DFT results

r²SCAN+rVV10 run on HF/fluorinated α-Al2O3(0001), θ(HF) = 2.9 nm⁻², bridging F before adsorption 15.3 nm⁻², 1.37 nm² surface cell (remark: a rebuilt layer, which a real surface needn't reach) finished: mean Bader charge (added F bonded to 3 Al, with at least one of those over 0.6 Å above it) = -0.93 e, mean F-Al bond length (added F bonded to 3 Al, with at least one of those over 0.6 Å above it) = 1.949 Å
r²SCAN+rVV10 run on initially bare Mo(110), after adsorbing 4.8 Br per nm², 0.84 nm² cell finished: mean Bader charge (added Br bonded to 3 Mo) = -0.56 e, mean Br-Mo bond length (added Br bonded to 3 Mo) = 2.700 Å
r²SCAN+rVV10 run on HF-exposed a-HfO2 (initially 6.7 OH/nm²), HF uptake 6.7 nm⁻², 1.20 nm² surface cell (remark: a rebuilt layer, which a real surface needn't reach; one patch of a glass that a learned potential made) finished: mean Bader charge (added F bonded to 1 Hf) = -0.77 e, mean F-Hf bond length (added F bonded to 1 Hf) = 2.029 Å
r²SCAN+rVV10 run on H-covered InP(110) at a coverage of 16.3 H atoms/nm², starting from the clean surface, 1.47 nm² surface cell (remark: a rebuilt layer, which a real surface needn't reach) finished: mean Bader charge (added H bonded to 1 P) = -0.50 e, mean H-P bond length (added H bonded to 1 P) = 1.414 Å
r²SCAN+rVV10 run on MoS2 monolayer after replacement of 11.5 S/nm² with 2 O per S, 1.40 nm² surface cell (remark: a rebuilt layer, which a real surface needn't reach) finished: mean Bader charge (added O bonded to 2 Mo, with at least one of those over 0.6 Å above it) = -1.08 e, mean O-Mo bond length (added O bonded to 2 Mo, with at least one of those over 0.6 Å above it) = 1.949 Å
r²SCAN+rVV10 run on initially clean wurtzite ZnO(10-10) surface after adsorption of 4.5 HCl molecules per nm², 1.34 nm² surface cell finished: mean Bader charge (added H bonded to 1 O) = 0.61 e, mean H-O bond length (added H bonded to 1 O) = 0.977 Å
r²SCAN+rVV10 run on clean Rh(100) surface after uptake of 3.5 O atoms/nm², 1.15 nm² surface cell (remark: its electronic state is in doubt) finished: mean Bader charge (added O bonded to 4 Rh) = -0.86 e, mean O-Rh bond length (added O bonded to 4 Rh) = 2.124 Å
r²SCAN+rVV10 run on initially bare Pt(111), after adsorbing 1.2 O per nm², 0.80 nm² cell (remark: r2SCAN+rVV10's magnetism here may be an artefact) finished: mean Bader charge (added O bonded to 3 Pt, in an fcc hollow) = -0.75 e, mean O-Pt bond length (added O bonded to 3 Pt, in an fcc hollow) = 2.022 Å
r²SCAN+rVV10 run on fluorinated (111) surface of bixbyite In2O3 with 3.4 bridging F atoms per nm², following adsorption of 0.6 HF per nm², 1.78 nm² surface cell finished: mean Bader charge (added H bonded to 1 O) = 0.59 e, mean H-O bond length (added H bonded to 1 O) = 0.967 Å
r²SCAN+rVV10 run on F/c-TaN(100) (cubic phase) with 10.4 F atoms nm⁻² adsorbed on the originally clean surface, 0.77 nm² surface cell (remark: r2SCAN+rVV10's magnetism here may be an artefact; the slab may be too thin; the starting surface has a lower form) finished: mean Bader charge (added F bonded to 1 Ta) = -0.61 e, mean F-Ta bond length (added F bonded to 1 Ta) = 1.856 Å
r²SCAN+rVV10 run on TiN(111), with a full layer of O in the places of the next N, after adsorbing 9.7 F per nm², 0.93 nm² surface cell (remark: a rebuilt layer, which a real surface needn't reach) finished: mean Bader charge (added F bonded to 2 Ti) = -0.69 e, mean F-Ti bond length (added F bonded to 2 Ti) = 1.985 Å
r²SCAN+rVV10 run on restructured, hydroxylated h-La2O3(0001) surface bearing OH, after uptake of 3.3 HCl molecules per nm², 1.20 nm² surface cell (remark: a rebuilt layer, which a real surface needn't reach) finished: mean Bader charge (added Cl bonded to 2 La) = -0.77 e, mean Cl-La bond length (added Cl bonded to 2 La) = 2.970 Å
r²SCAN+rVV10 run on initially clean Ge(100)-p(2×2) with buckled dimers after adsorption of 3.1 F atoms per nm², 1.28 nm² surface cell finished: mean Bader charge (added F bonded to 1 Ge) = -0.71 e, mean F-Ge bond length (added F bonded to 1 Ge) = 1.748 Å
r²SCAN+rVV10 run on SiO2(101) (α-cristobalite, 4.9 single silanols per nm² as prepared) after adsorption of HCl to a coverage of 0.6 per nm², 1.63 nm² surface cell finished: mean Bader charge (added Cl bonded to 1 Si) = -0.79 e, mean Cl-Si bond length (added Cl bonded to 1 Si) = 2.036 Å
r²SCAN+rVV10 run on initially bare Cu(100), after adsorbing 1.0 Cl per nm², 1.01 nm² cell finished: mean Bader charge (added Cl bonded to 4 Cu) = -0.58 e, mean Cl-Cu bond length (added Cl bonded to 4 Cu) = 2.454 Å
r²SCAN+rVV10 run on Si(100)-(2×1):H,OH (one OH and one H per dimer, every OH on the same side of the row) after substituting Cl for 0.8 OH per nm², 1.18 nm² surface cell finished: mean Bader charge (added Cl bonded to 1 Si) = -0.78 e, mean Cl-Si bond length (added Cl bonded to 1 Si) = 2.094 Å
r²SCAN+rVV10 run on clean Al(110) surface after uptake of 4.4 Br atoms/nm², 0.90 nm² surface cell finished: mean Bader charge (added Br bonded to 2 Al) = -0.82 e, mean Br-Al bond length (added Br bonded to 2 Al) = 2.517 Å
r²SCAN+rVV10 run on reconstructed clean β-Ga2O3(010) surface after adsorption of 15.3 HCl molecules per nm², 1.37 nm² surface cell (remark: a rebuilt layer, which a real surface needn't reach) finished: mean Bader charge (added H bonded to 1 O) = 0.63 e, mean H-O bond length (added H bonded to 1 O) = 0.996 Å
r²SCAN+rVV10 run on GaN(0001), with OH on three in four of the top Ga atoms and H2O on the rest, after replacing 1.0 OH per nm² by F, 1.05 nm² cell (remark: the polar slab has an unscreened field; the starting surface has a lower form) finished: mean Bader charge (added F bonded to 1 Ga) = -0.78 e, mean F-Ga bond length (added F bonded to 1 Ga) = 1.805 Å
r²SCAN+rVV10 run on a rearranged form of amorphous InGaZnO4 with OH, after adsorbing 3.4 HCl per nm², 1.16 nm² cell (remark: a rebuilt layer, which a real surface needn't reach; one patch of a glass that a learned potential made) finished: mean Bader charge (added H bonded to 1 O) = 0.62 e, mean H-O bond length (added H bonded to 1 O) = 0.998 Å
r²SCAN+rVV10 run on AlN(10-10), with one OH on each top Al and one H on each top N, after adsorbing 2.2 HF per nm², 0.93 nm² cell (remark: a rebuilt layer, which a real surface needn't reach; the starting surface has a lower form) finished: mean Bader charge (added H bonded to 1 N) = 0.40 e, mean H-N bond length (added H bonded to 1 N) = 1.016 Å
r²SCAN+rVV10 run on NH2/NH-terminated a-Si3N4 with 0.9 HCl/nm² adsorbed (rearranged structure), 1.16 nm² surface cell (remark: a rebuilt layer, which a real surface needn't reach; one patch of a glass that a learned potential made) finished: mean Bader charge (added H bonded to 1 N) = 0.37 e, mean H-N bond length (added H bonded to 1 N) = 1.014 Å
r²SCAN+rVV10 run on clean Ni(110) surface after uptake of 5.9 H atoms/nm², 0.68 nm² surface cell (remark: its electronic state is in doubt) finished: mean Bader charge (added H bonded to 3 Ni) = -0.30 e, mean H-Ni bond length (added H bonded to 3 Ni) = 1.683 Å
r²SCAN+rVV10 run on hydroxylated monoclinic ZrO2 (-111) surface with 4.5 bridging OH/nm², after uptake of 6.0 HCl/nm², 1.33 nm² surface cell (remark: a rebuilt layer, which a real surface needn't reach) finished: mean Bader charge (added H bonded to 1 O) = 0.63 e, mean H-O bond length (added H bonded to 1 O) = 0.977 Å